Task: estimate the PBEsol result for HfTiNb3Tc (P4mm).
Answer: volume 17.1 Å³ per atom

Task: estimate the Boltzmann equation in the hybrid HSE06 result for HfSnO₄ (No. 7).
Answer: share of the lattice thermal conductivity that is tunnelling between modes at 300 K by the Boltzmann equation in HSE06 4.30 %, ratio of the best direction's lattice thermal conductivity to the worst's at 300 K by the Boltzmann equation in HSE06 1.72, lattice thermal conductivity in its worst direction at 300 K by the Boltzmann equation in HSE06 4.96 W/(m K), mean width of the phonons, as a share of their frequency, at 300 K by the Boltzmann equation in HSE06 1.57 %, mean lattice thermal conductivity at 300 K by the Boltzmann equation in HSE06 7.05 W/(m K) and mean lattice thermal conductivity in HSE06 at 300 K in grains of 20 nm 3.1 W/(m K)

Task: estimate the r2SCAN result for Y4Ga2N (I4/mmm).
Answer: phonon-limited resistivity at 300 K along the best direction 67.89 μΩ cm

Q: What does HSE06 give for KBaTlGe (No. 216)?
A: The calculated band gap is 0.00 eV.

Q: What does HSE06+D3 give for RbZn₂N₂O₂F₇ (No. 12)?
A: The net magnetic moment is 0.00 μB per atom.

Task: estimate the HSE06 result for NaSbSe₂ (No. 227) (carriers: both).
Answer: electron mass in HSE06, in the lightest direction 0.29 mₑ, electron mass in HSE06, in the heaviest direction 0.29 mₑ, assured density-of-states mass of the electrons in HSE06 0.62 mₑ, complexity factor of the electrons in HSE06 9.9, assured complexity factor of the electrons in HSE06 1.4 and least vertical distance from the electrons' band to the next, near its edge, in HSE06 0.37 eV

Q: What does HSE06 give for Cs₂TlCuVTe₄ (No. 33)?
A: The calculated least direct gap is 1.28 eV and the calculated band gap with spin-orbit coupling is 1.26 eV.

Task: estimate the r²SCAN+rVV10 result for GeSiTe₃ (No. 148).
Answer: formation energy -0.06 eV per atom

Task: estimate the HSE06 result for Rb₂AgVSe₄ (No. 134).
Answer: calculated least direct gap 1.82 eV and calculated band gap with spin-orbit coupling 0.90 eV

Q: What does Boltzmann equation in r²SCAN give for Mn₂Ru(CN)₆ (No. 162) (remark: without scattering by spins)?
A: The ratio of the best direction's lattice thermal conductivity to the worst's at 300 K by the Boltzmann equation in r2SCAN is 1.20, the lattice thermal conductivity in its worst direction at 300 K by the Boltzmann equation in r2SCAN is 2.61 W/(m K) and the mean lattice thermal conductivity in r2SCAN at 300 K is 2.8 W/(m K).

Task: estimate the PBE0 result for LaZrSbO₆ (No. 149) (remark: without LO-TO splitting).
Answer: highest zone-center phonon frequency 675 cm⁻¹

Q: What does G0W0@r²SCAN give for PtSiS (R3) (start: r²SCAN, carriers: electrons)?
A: The electron mass by G0W0, in the lightest direction is 0.59 mₑ, the electron mass by G0W0, in the heaviest direction is 0.72 mₑ, the assured density-of-states mass of the electrons by G0W0 is 1.36 mₑ, the complexity factor of the electrons by G0W0 is 3 and the assured complexity factor of the electrons by G0W0 is 3.

Task: estimate the r2SCAN result for Zr₂Si₂AsSe (No. 99) (spin-orbit: if heavy).
Answer: phonon-limited resistivity at 300 K along the best direction in r2SCAN, with any correction for spin-orbit coupling 18.58 μΩ cm, ratio of the highest to the lowest resistivity by direction in r2SCAN, with any correction for spin-orbit coupling 8.88, phonon-limited resistivity at 77 K by Ziman's formula in r2SCAN, with any correction for spin-orbit coupling 2.85 μΩ cm, rise of the phonon-limited resistivity with temperature at 300 K in r2SCAN, with any correction for spin-orbit coupling 0.392 % per K, Drude lifetime of the electrons at 300 K 13.4 fs and plasma energy in r2SCAN 3.71 eV

Q: What does r²SCAN+rVV10 give for InSb₂S₄Cl (No. 12)?
A: The static dielectric constant is 40.3.

Task: estimate the r²SCAN+rVV10 result for HfSn₂S₄ (No. 55).
Answer: net magnetic moment 0.00 μB per atom

Task: estimate the anisotropic Eliashberg theory in r²SCAN result for V₄CAs₃ (No. 194) (spin-orbit: if heavy).
Answer: superconducting temperature by anisotropic Eliashberg theory in r2SCAN, with any correction for spin-orbit coupling 0.1 K

Q: What does r²SCAN+rVV10 give for Mg₂SnTe₄ (No. 82)?
A: The net magnetic moment is 0.00 μB per atom.

Task: estimate the r²SCAN+rVV10 result for RuWN₂ (No. 194) (remark: the magnetic order is undecided).
Answer: largest atomic moment 0.77 μB, magnetisation 0.29 T, size of the spin polarisation at Fermi level 31 % and lead of parallel spins over the best other order 1 meV per magnetic atom

Task: estimate the r2SCAN result for Ba₃GaN₃ (No. 176).
Answer: formation energy -0.70 eV per atom

Q: What does r²SCAN+DMFT at 600 K, paramagnetic, with an assumed rate for phonons give for Sr3TiV2O9 (P-3m1) (double counting: following, bands: r2scan, kelvin: 600) (remark: with mostly assumed scattering)?
A: The resistivity at 600 K by DMFT is 171 μΩ cm.

Q: What does r2SCAN give for Li₄Al₃NbO₈ (No. 194)?
A: The formation energy is -2.87 eV per atom.

Task: estimate the r²SCAN+U result for Bi2FeCrO6 (Pc).
Answer: largest atomic moment 3.93 μB, magnetisation 0.00 T and lead of parallel spins over the best other order -85 meV per magnetic atom

Q: What does r2SCAN give for IrB (P63mc)?
A: The net magnetic moment is 0.00 μB per atom.

Task: estimate the r2SCAN result for Sr₂Pt₂Au (No. 71).
Answer: logarithmic mean energy of the phonons that couple in r2SCAN 7.8 meV and product of λ and the phonons' mean square energy 25 meV²

Q: What does Boltzmann equation in r²SCAN, with Pt's mass set to 75 give for CaPt₃O₆ (No. 65) (temperature: 300, mass of: Pt, mass: 75.0)?
A: The mean lattice thermal conductivity at 300 K by the Boltzmann equation in r2SCAN, with one element's mass changed is 44.12 W/(m K), the lattice thermal conductivity in its best direction at 300 K by the Boltzmann equation in r2SCAN, with one element's mass changed is 52.25 W/(m K), the lattice thermal conductivity in its worst direction at 300 K by the Boltzmann equation in r2SCAN, with one element's mass changed is 38.02 W/(m K), the ratio of the best direction's lattice thermal conductivity to the worst's at 300 K by the Boltzmann equation in r2SCAN, with one element's mass changed is 1.37, the mean lattice thermal conductivity with one isotope of each element at 300 K by the Boltzmann equation in r2SCAN, with one element's mass changed is 44.63 W/(m K) and the mean width of the phonons, as a share of their frequency, at 300 K by the Boltzmann equation in r2SCAN, with one element's mass changed is 0.55 %.

Task: estimate the DD-RSH-CAM with spin-orbit coupling result for GeIrSe (No. 61).
Answer: calculated band gap 1.07 eV

Task: estimate the r2SCAN result for CdInGeAsSeCl2 (P-3m1).
Answer: volume 27.4 Å³ per atom

Q: What does r2SCAN give for sulvanite-type Cu₃VTe₄ (No. 215) (temperature: 300)?
A: The lattice thermal conductivity along c at 300 K by the Boltzmann equation in r2SCAN is 6.44 W/(m K).

Task: estimate the r2SCAN result for Zn(OH)₂·H₂O (No. 159).
Answer: net magnetic moment 0.00 μB per atom

Q: What does G0W0@r²SCAN give for Ba₂BiNbO₆ (No. 148)?
A: The complexity factor of the electrons by G0W0 is 3.2, the electron mass by G0W0, in the lightest direction is 0.50 mₑ, the electron mass by G0W0, in the heaviest direction is 0.56 mₑ, the assured complexity factor of the electrons by G0W0 is 3.2 and the assured density-of-states mass of the electrons by G0W0 is 1.16 mₑ.

Q: What does r2SCAN give for AlTi₄N₅ (No. 139)?
A: The resistivity at 300 K of a square wire 8 nm wide in r2SCAN is 26.7 μΩ cm.

Task: estimate the r²SCAN+U result for InMoO₄ (No. 65).
Answer: shear modulus 88 GPa and Young's modulus 232 GPa